Calculations on an isolated Co adatom on a pseudomorphic Ni monolayer on Ru(0001) with RPBE (remark: the same calculation in r2SCAN+rVV10 missed its lab check on metal adatoms; it's partly embedded in the top layer; the added element's arrangement is assumed) yield an adsorption energy referenced to the isolated gas-phase atom (negative if bound) of -3.134 eV.

Calculations on an isolated Mo adatom on strained Cu(111) (in-plane εxx = εyy = −1.5%) with r2SCAN+rVV10 (remark: this method missed its lab check on metal adatoms) yield an adsorption energy referenced to the isolated gas-phase atom (negative if bound) of -2.540 eV.